PBEsol ΔSCF on r²SCAN+rVV10 geometries run on clean c-TaN(100) with a distorted structure, surface Ta atom (bonded to 5 N, and to O and N of the adsorbate; 0.2 Å below the adsorbate-free surface's top heavy atom) beside intact adsorbed N2O, adsorbate coverage of 0.65 per nm² (remark: its lab check passed, but had no case like this; the thin slab distorts; the surface is metastable, as it has a lower form; the slab is probably too thin, so it may be 0.4 eV off; at best metastable, as a reacted form is lower) finished: EB(Ta 4f7/2) − EB(substrate Ta 4f7/2) = 0.53 eV